surface reaction SiH$_{3}$SiH$_{2}$SiH$_{2}$_ads → SiH$_{3}$SiH$_{2}$_ads + SiH$_{2}$_ads at the Co/Si-terminated (100) surface of CoSi / harmonic transition-state theory on optB88-vdW//rev-vdW-DF2 (remark: the same calculation in rev-vdW-DF2 missed its lab check on barriers; an adsorbate has partly split; only an estimate, as no saddle converged) / 200 °C forward rate constant, log10(k/s⁻¹) 7.1 / 300 °C forward rate constant, log10(k/s⁻¹) 8.1 / 400 °C forward rate constant, log10(k/s⁻¹) 8.9
bare W(110) vs. a-HfO$_{2}$ (6.7 OH/nm²), initial uptake of tetrakis(dimethylamido)hafnium after the inhibitor thiophene (100 Pa; a layer with a one-molecule gap in each cell wherever it stays), p$_{precursor}$ = 10 Pa / transition-state theory on r2SCAN+rVV10 (no better than guessing on published processes) (remark: this method missed its lab check on sticking probabilities; first steps on ideal surfaces, not a film's selectivity; one patch of a glass that a learned potential made; this approach missed its lab check on selectivity; uptake on W(110) is rough) / log10 of the uptake rate ratio of W(110) to HfO$_{2}$ at 150 °C -4.1 / log10 of the uptake rate ratio of W(110) to HfO$_{2}$ at 250 °C -5.4 / log10 of the uptake rate ratio of W(110) to HfO$_{2}$ at 350 °C -6.2